Calculated properties

| formula | symmetry | system | method | remark | result |
|---|---|---|---|---|---|
| Y2BiTe | R-3m | (11-20) surface, 8.7 Å film | DFT-r2SCAN | - | work function φ 3.37 eV |
| PtTe2 | C2/m | - | HSE06+D3(BJ) | - | DOS within ~0.4 eV of E$_F$ 0.236 states/eV per atom |
| hexagonal Nb$_3$S$_4$ | P6$_3$/m | La$_\text{Nb}$, sublattice concentration 1/12 | DFT-r2SCAN | - | lattice parameter along the a axis 9.714 Å; c-axis lattice parameter 3.451 Å; average bond length at the dopant site (8 nearest neighbors) 2.947 Å; lattice volume change on a per-atom basis 6.610 % |
| orthorhombic LaHfAu$_2$Ga$_2$ | Amm2 | neutral v$_\text{Au}$, 24-atom simulation cell, with respect to the elemental phases | DFT-r2SCAN | - | formation energy 2.17 eV |
| monoclinic Fe$_9$Al$_2$In$_{10}$ | C2 | - | DFT-HSE06 | - | DOS within ~0.4 eV of E$_F$ 0.239 states/eV per atom; spin polarization around the Fermi energy -4.56 %; maximum local spin moment 2.958 Bohr magnetons |
| K2NaGaI4 | P2/m | neutral Na-on-K antisite (site 1 of 2), 32-atom cell | DFT-HSE06 | - | mean outward relaxation of the nearest neighbours around the defect -0.149 Å; largest atomic shift in the host crystal 0.171 Å |
| tetragonal Pt$_5$AgSi | P4/mmm | As$_\text{Si}$, sublattice concentration 1/4 | DFT-r2SCAN | - | DOS within ~0.4 eV of E$_F$ 0.674 states/eV per atom |
| tetragonal Ni$_2$CuIn(100) slab | I4/mmm | 7.7 Å thick | MS1 | - | computed band-gap energy 0.00 eV |
| tetragonal SrRhGeSi$_2$ | I4mm | Cu$_\text{Si}$, sublattice concentration 1/10 | r2SCAN+SOC | doubtful: it includes the strain energy of another functional's geometry | substitutional energy 0.97 eV |
| HfS3 | P21/m | V substituting for Hf, 1 in 8 | r2SCAN+D3(BJ) | - | cell spin magnetic moment 1 Bohr magnetons; maximum local spin moment 1.217 Bohr magnetons |
| rhombohedral NiSnO$_3$(10-11) slab | R-3 | 8.6 Å thick | DFT-HSE06 | - | maximum local spin moment 1.731 Bohr magnetons |
| Ga2Al2BAs5 | R3m | Si substituting for Al (site 2 of 2), 1 in 8 | r2SCAN+rVV10 | doubtful | substitutional energy 1.83 eV |
| D019 Fe3Ge | P63/mmc | Pb substituting for Ge, 16.7% Pb | HISS | doubtful: the cell isn't fully relaxed | DOS within ~0.4 eV of E$_F$ 0.286 states/eV per atom; spin polarization around the Fermi energy -28.86 %; cell spin magnetic moment 54.09 Bohr magnetons; maximum local spin moment 3.212 Bohr magnetons |
| Ir2Rh | P-3m1 | (0001) surface, 13.2 Å film | DFT-r2SCAN | - | γ$_{surf}$ 2.47 J/m^2 |
| LaPdSn | Pnma | Zr substituting for La, 1 in 8 | DFT-HSE06 | - | DOS within ~0.4 eV of E$_F$ 0.506 states/eV per atom |
| triclinic V$_3$W$_3$Mo(001) slab | P-1 | 12.1 Å thick | DFT-r2SCAN | - | work function φ 4.11 eV |
| tetragonal Ta$_2$Nb$_5$(110) slab | I4/mmm | 4.6 Å thick | N12 | doubtful: it includes the strain energy of another functional's geometry | γ$_{surf}$ 2.49 J/m^2 |
| monoclinic Al$_3$PAs$_2$(100) slab | C2 | 17.8 Å thick | DFT-HSE06 | - | IP 5.90 eV |
| tetragonal SrAu$_2$ZnSn(100) slab | I-4m2 | 8.8 Å thick | DFT-PBEsol | - | γ$_{surf}$ 0.84 J/m^2 |
| La2GaAl2Ge | P-6m2 | - | r2SCAN+SOC | - | computed band-gap energy 0.00 eV |
| monoclinic Li$_2$PbGeS$_3$Se | Cm | neutral Se$_\text{Pb}$, 32 atoms per supercell | DFT-HSE06 | - | computed widest band gap in the vicinity of the Fermi level 2.279 eV; computed highest occupied to lowest unoccupied eigenvalue gap 2.279 eV |
| cubic Nb$_3$In | Pm-3n | Zn$_\text{Nb}$, sublattice concentration 1/24 | HSE12 | - | DOS within ~0.4 eV of E$_F$ 0.743 states/eV per atom |
| trigonal CoAu$_2$Ga$_2$ | P3m1 | - | DFT-PBEsol | - | mean atomic volume 16.2 A^3/atom |
| orthorhombic Ca$_3$Ir$_2$Zn$_3$ | Cmcm | - | MACE-MPA-0 (machine-learned potential) | without LO-TO splitting | ω$_{max}$(Γ) 211 1/cm |